DFT results

When W in an interstitial position in 4H-silicon carbide is calculated with DD-RSH-CAM, the W–C nearest-neighbour bond length for charge +4 is 1.85 Å, the W–C nearest-neighbour bond length for charge +3 is 1.98 Å, the W–C nearest-neighbour bond length for charge +2 is 2.08 Å, the W–C nearest-neighbour bond length for charge +1 is 2.19 Å and the W–C nearest-neighbour bond length for charge 0 is 2.20 Å.